Q: What does PET-OMat-S (machine-learned potential) give for Ga substituting for Cu (site 1 of 2) in Cu3Al [Pmmn] (1 in 24)?
A: The substitutional energy is 0.08 eV.

Q: What does PBEsol give for a neutral vacant Zr site (Va_{Zr}) in ZrTa2C3 [I4/mmm, no. 139] (supercell size: 30 atoms, reference: pure elements)?
A: The formation energy is 6.33 eV.

Task: estimate the MVS result for a (001) slab of antiferroelectric KCN (film thickness 10.5 Å).
Answer: ionisation energy 6.65 eV

Q: What does r²SCAN+rVV10 give for P replacing C (P_{C}) (site 1 of 2) in TaNb2C3 [C2/m, no. 12] (on 1 of 18 sublattice sites)?
A: The DOS near E_F (about ±0.4 eV) is 0.336 states/eV per atom.